DFT results

r2SCAN on HSE06 geometries predicts that a vacancy of O next to a vacancy of O in monoclinic HfO2 [P21/c] (charge +1, spin 1/2, on the O site with 4 Hf at a mean 2.20 Å and the O site with 3 Hf at a mean 2.08 Å, about C1 symmetry, nucleus: Hf with 5 O at 2.02 to 2.16 Å, 4.06 Å from the atom with the most spin) (remark: hardly checked against measurements for such a metal; the orbital term is left out, and may be large; the isotropic part lacks core polarization) has a ¹⁷⁷Hf Fermi contact hyperfine interaction of 42.4 MHz and an axial part (A∥ − A<sub>iso</sub>)/2 of the ¹⁷⁷Hf hyperfine tensor of 6.66 MHz.